Simulation summary

Crystal; Symmetry; Functional; Remark; Top optical phonon [cm-1]
ZrAgGa5; #123; PBEsol; without LO-TO splitting; 222